| formula | case | theory | bond order (Wiberg) between Sc and the ligand phenolic O | lowest Sc–H2O bond order (Wiberg) | largest Sc–water Wiberg bond order |
|---|---|---|---|---|---|
| dication [Sc(C₆H₅O₂)(H₂O)₆]²⁺ in water | pentagonal bipyramidal, singlet, ligand bound by 1 phenolic O, protonated at phenolic O; ligand, in any protonation state: catecholate | ωB97M-V/SMD//B3LYP-D4 with no outer waters | 0.79 | 0.29 | 0.32 |